{"compound": "CdCaTl2F6", "space_group": "P4/mmm", "method": "r²SCAN+rVV10", "E_f [eV atom⁻¹]": -2.79}
{"compound": "In3Cd8MgAg4Se15I", "space_group": "Pm", "method": "HSEsol", "mean atomic volume [A^3/atom]": 27.9}
{"compound": "Zn26CuO27(001) surface", "space_group": "I4/mmm", "method": "r²SCAN", "specific surface energy [J m-2]": 0.85}
{"compound": "BeZn2HgTe4", "space_group": "I-42m", "method": "r²SCAN+rVV10", "hydrogenic donor binding energy [meV]": 15.0, "hydrogenic donor radius [angstrom]": 39.4, "static dielectric constant for point-charge screening": 12.2}
{"compound": "MoCu2O4", "space_group": "Fddd", "method": "r²SCAN", "remark": "no self-trapped carrier was found", "self-trapped hole (STH) binding energy [eV]": 0.00}
{"compound": "In8V7O32N", "space_group": "Cmm2", "method": "r²SCAN", "theoretical density [g cm⁻³]": 4.71, "energy above the convex hull of competing phases [meV per atom]": 54, "E_coh [eV atom⁻¹]": 5.13}
{"compound": "RbNb3O9", "space_group": "C2/m", "method": "G₀W₀@r²SCAN", "calculated G₀W₀ quasiparticle band gap [eV]": 4.11}
{"compound": "Hf4Ru5Si", "space_group": "P4/mmm", "method": "r²SCAN", "magnetic moment per atom [μB/atom]": 0.00}
{"compound": "Al5Cu2Li3S10", "space_group": "P2_1", "method": "r²SCAN, without spin-orbit coupling, over all directions", "CBM effective mass [mₑ]": 0.36}
{"compound": "MnAuHg", "space_group": "Amm2", "method": "r²SCAN", "E_f [eV atom⁻¹]": -0.14}
{"compound": "Ti3Ba6Te2O18", "space_group": "Imm2", "method": "r²SCAN", "theoretical density [g cm⁻³]": 5.99, "E_coh [eV atom⁻¹]": 5.61}
{"compound": "YZrAl", "space_group": "I4/mmm", "method": "r²SCAN", "shear modulus G [GPa]": 37, "modulus of elasticity in tension [GPa]": 94}
{"compound": "double perovskite Ba2ScNbO6", "space_group": "Fm-3m", "method": "r²SCAN", "mean atomic volume [A^3/atom]": 14.0}
{"compound": "Mg11Zn4VS16", "space_group": "I4/mmm", "system": "(001) surface", "method": "r²SCAN", "specific surface energy [J m-2]": 0.43}
{"compound": "Ru2Mg3", "space_group": "P4/mbm", "method": "r²SCAN", "E_f [eV atom⁻¹]": 0.13}
{"compound": "Ni2ThY2", "space_group": "C2/m", "system": "H interstitial defect (H_i)", "method": "r²SCAN", "binding energy of an extra hydrogen atom to the host lattice [eV]": 0.83, "V(host + one H atom) − V(host) [Å³]": 4.5, "change in total magnetization of the cell upon insertion of one H atom [μB]": 0.73}
{"compound": "Ni2Na2N", "space_group": "P4/mmm", "method": "r²SCAN", "theoretical density [g cm⁻³]": 4.44, "energy above the convex hull of competing phases [meV per atom]": 230, "E_coh [eV atom⁻¹]": 3.16, "DOS(EF) [per eV per atom]": 0.42}
{"compound": "Sr4Hf3SiB8O24", "space_group": "P-1", "method": "r²SCAN+rVV10", "mean atomic volume [A^3/atom]": 11.5}
{"compound": "Ba3SbTe", "space_group": "P3m1", "method": "r²SCAN+rVV10", "theoretical density [g cm⁻³]": 4.36, "energy above the convex hull of competing phases [meV per atom]": 157, "E_coh [eV atom⁻¹]": 3.77}
{"compound": "Ga6La2Ca(11-21) surface", "space_group": "P6/mmm", "method": "r²SCAN", "specific surface energy [J m-2]": 0.95}
{"compound": "IrAlF6(210) surface", "space_group": "P2_1/c", "method": "r²SCAN", "CO bond length after adsorption [angstrom]": 1.134}
{"compound": "SnMg7Ag2Te10(123) surface", "space_group": "P2", "method": "r²SCAN+rVV10", "remark": "may be polar", "specific surface energy [J m-2]": 0.46}
{"compound": "LaMg2Ni9", "space_group": "R-3m", "method": "r²SCAN", "largest local moment [μB]": 0.46, "saturation magnetization [T]": 0.23, "absolute spin polarisation at the Fermi level [%]": 50, "ferromagnetic stabilization energy relative to the lowest competing magnetic order [meV per magnetic atom]": 12}
{"compound": "(CH4)2(S6)", "space_group": "P-3", "method": "r²SCAN+rVV10", "shear modulus G [GPa]": 4, "modulus of elasticity in tension [GPa]": 10}
{"compound": "AlIn3S6", "space_group": "I4_1/amd", "method": "HSE06", "calculated band-gap energy [eV]": 2.33}
{"compound": "ThAu2InAl", "space_group": "P4/nmm", "method": "r²SCAN", "theoretical density [g cm⁻³]": 11.71, "energy above the convex hull of competing phases [meV per atom]": 43, "E_coh [eV atom⁻¹]": 4.41, "DOS(EF) [per eV per atom]": 0.40}
{"compound": "β-PbO", "space_group": "Pbcm", "system": "ion: O, by: vacancy, directions: 1", "method": "a learned potential (on structures that it relaxed and DFT didn't)", "O vacancy migration barrier along the lowest-energy path (machine-learning potential) [eV]": 0.08}
{"compound": "TcTa3ThY11O28", "space_group": "P2", "method": "PBE0", "theoretical density [g cm⁻³]": 6.55, "energy above the convex hull of competing phases [meV per atom]": 4}
{"compound": "W4Th3N12", "space_group": "R3", "method": "r²SCAN", "theoretical density [g cm⁻³]": 10.55, "E_coh [eV atom⁻¹]": 6.69}
{"compound": "Pr8V4O15(AsO4)4Se", "space_group": "P1", "method": "r²SCAN", "mean atomic volume [A^3/atom]": 15.0}
{"compound": "LiBa3LaSi2N6", "space_group": "Cc", "method": "r²SCAN", "mean atomic volume [A^3/atom]": 17.6}
{"compound": "Cu4Si", "space_group": "I4/m", "method": "r²SCAN", "magnetic moment per atom [μB/atom]": 0.00}